* NbPS (Immm, orthorhombic), (001) slab, 17.9 Å film: PET-OMAD-S (machine-learned potential) surface energy 1.42 J/m²
* PdNiSi2 (Pmmn), (010) surface, 6.6 Å film: r2SCAN surface energy 1.34 J/m²
* TlGaSe2 (I4/mcm), (100) surface, 15.6 Å film: r2SCAN (remark: doubtful: it includes the strain energy of another functional's geometry) surface energy 0.18 J/m²
* VW₂Si₆ (C2/m, monoclinic), (010) slab, 4.5 Å film: MACE-MPA-0 (machine-learned potential) surface energy 1.82 J/m²
* Ti₂CO (R3̄m, rhombohedral), (112̄0) slab, 7.5 Å film: PBEsol surface energy 2.91 J/m²
* CoPdSi₂ (P2₁, monoclinic), (100) slab, 13.8 Å film: PBE surface energy 0.84 J/m²
* LiBaBi (P-6m2), (11-20) surface, 4.9 Å film: SevenNet-0 (machine-learned potential) surface energy 0.44 J/m²
* CrTiCN (P4/mmm, tetragonal), (110) slab, 8.3 Å film: PBE (remark: doubtful: it includes the strain energy of another functional's geometry) surface energy 1.50 J/m²
* ZrCoBi (F-43m), (110) surface, 6.5 Å film: SevenNet-0 (machine-learned potential) surface energy 1.12 J/m²
* Ir₂Co (Immm, orthorhombic), (100) slab, 6.7 Å film: PBE (remark: doubtful: it includes the strain energy of another functional's geometry) surface energy 2.67 J/m²
* PbGeCSi (P3m1, trigonal), (112̄0) slab, 5.7 Å film: PBEsol surface energy 0.93 J/m²
* fcc Ac, (110) slab, 11.7 Å film: PET-MAD-S 1.6 (machine-learned potential) surface energy 0.66 J/m²
* Ti₅C₂N₃ (C2/m, monoclinic), (100) slab, 13.4 Å film: PBEsol surface energy 2.13 J/m²
* NaBeAs (P6₃/mmc, hexagonal), (112̄0) slab, 9.6 Å film: PET-OMAD-S (machine-learned potential) surface energy 0.91 J/m²
* high-temperature clinoenstatite (MgSiO₃) (C2/c, monoclinic), (001) slab, 7.4 Å film: PET-OMat-S (machine-learned potential) surface energy 1.23 J/m²
* FeB-type TiSi, (001) slab, 9.9 Å film: PBEsol surface energy 2.70 J/m²
* MgZn4S5 (I-4), (100) surface, 17.1 Å film: MACE-MPA-0 (machine-learned potential) surface energy 0.83 J/m²
* quartz-type GeO₂, (0001) slab, 7.6 Å film: PET-OMAD-S+D3(BJ) (machine-learned potential) surface energy 1.10 J/m²
* TiTaRe₂ (Fm3̄m, cubic), (110) slab, 8.9 Å film: r2SCAN (remark: doubtful: it includes the strain energy of another functional's geometry) surface energy 3.26 J/m²
* ThMn₂Ge₂ (I4/mmm, tetragonal), (100) slab, 4.0 Å film: PBEsol surface energy 1.89 J/m²
* Pd₂AuSn₂ (P3m1, trigonal), (112̄0) slab, 4.4 Å film: PET-OMat-S (machine-learned potential) surface energy 0.67 J/m²
* RbTiPBr₂ (P6̄m2, hexagonal), (112̄0) slab, 8.4 Å film: PBEsol surface energy -0.09 J/m²
* InGaSbAs (R3m, rhombohedral), (112̄0) slab, 10.8 Å film: PBEsol surface energy 0.56 J/m²
* delta-TiH₂ (Fm3̄m, cubic), (110) slab, 4.6 Å film: AM05 (remark: doubtful: it includes the strain energy of another functional's geometry) surface energy 1.84 J/m²
* PdNi (R3̄m, rhombohedral), (101̄0) slab, 4.7 Å film: PET-OMat-S (machine-learned potential) surface energy 1.67 J/m²
* Mg₂Pb (Fm3̄m, cubic), (110) slab, 19.6 Å film: SevenNet-0 (machine-learned potential) surface energy 0.46 J/m²
* YInN₂ (I4₁/amd, tetragonal), (001) slab, 7.0 Å film: MACE-MPA-0 (machine-learned potential) surface energy 0.94 J/m²
* beta-BeO, (001) slab, 6.7 Å film: SevenNet-l3i5+D3(BJ) (machine-learned potential) surface energy 2.12 J/m²
* ordered Hf₀.₅Ti₀.₅O₂ (P4̄2₁m, tetragonal), (100) slab, 9.4 Å film: PBEsol surface energy 1.03 J/m²
* SrSnP (P4/nmm, tetragonal), (100) slab, 10.8 Å film: RPBE+D3 (remark: doubtful: it includes the strain energy of another functional's geometry) surface energy 0.80 J/m²
* PdAu₂ (I4/mmm, tetragonal), (001) slab, 12.1 Å film: PBE surface energy 0.98 J/m²
* ordered InP₀.₅As₀.₅ (P3m1, trigonal), (112̄0) slab, 4.3 Å film: PET-OMat-S (machine-learned potential) surface energy 0.39 J/m²